hexagonal tin monocarbide (space group P6₃mc, hexagonal), neutral V_Sn (site 1 of 3), tin-rich, 36 atoms/cell; PET-OMat-S+D3(BJ) (machine-learned potential); defect formation energy: 6.46 eV